Crystal  System  Method  Remark  Intensity-weighted average harmonic wavenumber [cm⁻¹]
(101) surface of α-cristobalite SiO₂ with 4.9 Q³ silanols/nm²  band of the symmetric C-H stretch of CH3 bonded to Si (2 modes per cell) at the reacting site after the step O-H* + SiMe3(NEt2) → O-SiMe2(NEt2)* + CH4, cell area 1.6 nm²  PBEsol  such values missed their lab check in r2SCAN+rVV10; the product may have lower forms  2952